L12 FePt3 (Pm-3m) / r²SCAN / per-axis rms displacement of Fe atoms from equilibrium at 0 K: 0.043 angstrom / per-axis rms displacement of Pt atoms from equilibrium at 0 K: 0.029 angstrom